Computed values

At the PBE+D3(BJ) level, trigonal GaB₃N₃P (P3m1) (on the lattice of AlB3N3P) shows a density of states within about 0.2 eV of the Fermi level of 0.177 states/eV per atom.